Calculated properties

| crystal | case | functional | remark | average change in silicon 2p binding energy from its perfect-crystal value for 3 atoms 2.5 Å from the defect center (initial-state approximation) [eV] | average change in silicon 2p binding energy from its perfect-crystal value for 3 atoms 3.2 Å from the defect center (initial-state approximation) [eV] | average change in silicon 2p binding energy from its perfect-crystal value for 5 atoms 3.8 Å from the defect center (initial-state approximation) [eV] | average change in silicon 2p binding energy from its perfect-crystal value for 3 atoms 4.6 Å from the defect center (initial-state approximation) [eV] |
|---|---|---|---|---|---|---|---|
| Si-I | N_Si-In_Si associate, charge 0 | r²SCAN | such values missed their lab check; one k-point can split like atoms by about 0.3 eV; the frozen core may make Si's shifts 10 to 20% too large | 1.09 | -0.37 | 0.16 | 0.04 |